Calculated properties

We ran r2SCAN meta-GGA on Cr4VWS12 (Amm2, orthorhombic) and found that its largest atomic magnetic moment is 1.99 μB, its saturation magnetization is 0.03 T, its magnitude of the spin polarization at the Fermi level is 56 % and its magnetic energy difference ΔE = E_other − EFM (lowest-energy other order) is -163 meV per magnetic atom. When NiCO3·5H2O (P-1, triclinic) is calculated with HSE06 hybrid DFT, the calculated VBM–CBM gap is 5.41 eV. We ran r2SCAN meta-GGA on BaGa2TiO6 (R3) and found that its formation energy per atom is -2.68 eV/atom. When the (100) surface of S (I41/acd) is calculated with r2SCAN+D4, the surface energy per unit area is 0.10 J m⁻². When Y2MgO4 (Imm2, orthorhombic) is calculated with r2SCAN meta-GGA, the formation energy per atom is -3.54 eV/atom. When KNaBa2CrRu2TaO12 (Cmme) is calculated with r2SCAN meta-GGA, the crystallographic density Dx is 6.51 g/cc, the energy above the convex hull of competing phases is 70 meV per atom and the cohesion energy is 5.45 eV/atom. When Fe4Hf3O12 (R3m, rhombohedral) is calculated with r2SCAN+U, the net magnetization is 0.00 μB per atom. When Ba2La2NiAs4 (P-6m2, hexagonal) is calculated with r2SCAN meta-GGA, the formation energy per atom is -1.21 eV/atom. We ran r2SCAN+U on Fe4Ga2O9 (C2/m) and found that its energy above the convex hull of competing phases is 30 meV per atom. When AgRuTaO5 (P2/m, monoclinic) is calculated with r2SCAN meta-GGA, the volume per atom is 12.9 Å³/atom. We ran r2SCAN+rVV10 on Cu3Sn2O5 (P1, triclinic) and found that its volume per atom is 13.4 Å³/atom. In the lab, Bi (R-3m) shows a bulk modulus of 31 GPa (polycrystal). When rhombohedral Bi (R-3m, rhombohedral) is calculated with r2SCAN+rVV10, the K0 is 35 GPa. We ran r2SCAN meta-GGA on NiSi (Pmmn, orthorhombic) and found that its net magnetization is 0.00 μB per atom. We ran r2SCAN+rVV10 on WZn3As4 (P3m1, trigonal) and found that its calculated VBM–CBM gap is 0.00 eV. When PbCuO2 (P-3m1, trigonal) is calculated with r2SCAN+U+rVV10, the largest atomic magnetic moment is 0.63 μB, the saturation magnetization is 0.00 T and the magnetic energy difference ΔE = E_other − EFM (lowest-energy other order) is -31 meV per magnetic atom. When Mg2Ta8V3Be36C30 (P4/mmm) is calculated with r2SCAN meta-GGA, the K0 is 225 GPa. When Hf4S5 (Pmn21, orthorhombic) (spin-unpolarized) is calculated with r2SCAN+rVV10, the volume per atom is 18.4 Å³/atom. When Ba3IrO5 (C2/m, monoclinic) is calculated with r2SCAN meta-GGA, the crystallographic density Dx is 7.09 g/cc, the energy above the convex hull of competing phases is 183 meV per atom and the cohesion energy is 5.16 eV/atom. When LiFeCr4S8 (F-43m, cubic) is calculated with HSE06 hybrid DFT, the calculated VBM–CBM gap is 1.45 eV. We ran r2SCAN+U on Fe3Ti2SiO10 (P1, triclinic) and found that its volume per atom is 12.0 Å³/atom. We ran r2SCAN+rVV10 on Ta2WO7 (P21/c) and found that its volume per atom is 11.6 Å³/atom. We ran r2SCAN+rVV10 on Sr3Ge10 (R-3m, rhombohedral) and found that its crystallographic density Dx is 5.18 g/cc, its energy above the convex hull of competing phases is 24 meV per atom, its cohesion energy is 3.96 eV/atom and its DOS(EF) is 0.06 per eV per atom. We ran r2SCAN meta-GGA on Zr7B3 (Cmcm, orthorhombic) and found that its crystallographic density Dx is 6.39 g/cc, its energy above the convex hull of competing phases is 83 meV per atom, its cohesion energy is 6.24 eV/atom and its DOS(EF) is 0.95 per eV per atom. When Ca5P3 (P63/mcm, hexagonal) is calculated with r2SCAN+rVV10, the formation energy per atom is -1.28 eV/atom.